Task: estimate the PBE result for Ba2 Mo1 O6 Pd1 (Fm$\bar{3}$m, No. 225).
Answer: largest local moment 1.02 μ_B, magnetisation μ$_{0M}$ 0.00 T and FM stabilisation energy against the most favourable competing order -149.2 meV per magnetic atom

Q: What does r2SCAN give for Lu1 O3 V1 (Cc, No. 9) (remark: the magnetic order is undecided)?
A: The largest local moment is 1.50 μ_B, the magnetisation μ$_{0M}$ is 0.41 T and the FM stabilisation energy against the most favourable competing order is 0.1 meV per magnetic atom.
Experiment gives Lu1 O3 V1 (distorted perovskite, Pnma) an ordered moment of 1.18 μB (for V, 4.2 K, neutron diffraction).

Q: What does r2SCAN give for Mn1 Ni2 O6 Re1 (R3, No. 146)?
A: The calculated minimum direct band gap is 0.47 eV.

Task: estimate the PBE result for Rb1 Te3 Y1 Zn1 (Cmcm, No. 63).
Answer: average volume per atom 36 Å3/atom

Task: estimate the r2SCAN result for Al1 O3 V1 (R$\bar{3}$, No. 148).
Answer: average volume per atom 9 Å3/atom

Task: estimate the r2SCAN result for Ag2BaHg2O4 (P4/nbm).
Answer: shear modulus G 20 GPa and Young's modulus E 54 GPa

Q: What does a study of an altermagnet's splitting in HSE06 (with r2SCAN+U's k-mesh correction) give for double perovskite Gd2NiRuO6?
A: The average altermagnetic splitting ⟨ΔE⟩ from HSE06 is 0.046 eV.

Q: What does r2SCAN give for Ag1 Gd1 O2 (R$\bar{3}$m, No. 166)?
A: The largest local moment is 6.86 μ_B, the magnetisation μ$_{0M}$ is 0.00 T and the FM stabilisation energy against the most favourable competing order is -4 meV per magnetic atom.